Simulation summary

Q: What does VASP (PBE, initial state) give for the H–Si(μ-O)Si–OH surface dimer?
A: The O 1s binding energy shift is -0.02 eV.

Task: estimate the Quantum ESPRESSO (PBE, equivalent core) result for the NC–Si–O–Si–Cl surface dimer.
Answer: O 1s binding energy shift -0.79 eV, N 1s binding energy shift -1.47 eV, Si 2p binding energy shift of the left atom 1.58 eV and ΔEB(Si 2p) of the right atom 1.63 eV